Calculated properties

Task: estimate the HSE06 result for cubic CuAl5Se8 (space group F-43m).
Answer: theoretical direct band gap 1.72 eV

Task: estimate the HSE (33% exact exchange) defect energies in mass action result for CuI–CuBr alloy (20% CuBr) doped with Zn to 10^15 cm⁻³ and grown at 200 °C at anion share 0.92 (remark: an upper limit).
Answer: log10 of the compensating charge concentration in cm⁻³ 12

Task: estimate the VASP (PBEsol, Makov-Payne) result for Al38Ga10N48:S.
Answer: depth of the (+/−) charge transition level -0.502 eV and optical ionization energy 0.314 eV

Q: What does HSE06 with charge correction, band edges from PBE+U corrected to HSE06 give for 400 nm thick Ga18In18N36 with a doping level of 3E17/cm³ and containing Li-O centers?
A: The defect energy level relative to the valence band maximum is 0.7149 eV.